Simulation summary

| Crystal | Space group | System | Method | Remark | Result |
|---|---|---|---|---|---|
| Pt2Se3Te | C2/m | In substituting for Pt (next to 5 Se and 1 Te), 1 in 12 | r2SCAN | - | density of states within about 0.4 eV of the Fermi level 0.194 states/eV per atom |
| BaYb$_{2}$NiO$_{5}$ | - | slab cut parallel to the (100) plane, approximately 7 Å thick, with Pt on the outermost Ni sites | MGGAC | doubtful; 4f levels left out | ionization energy 2.62 eV |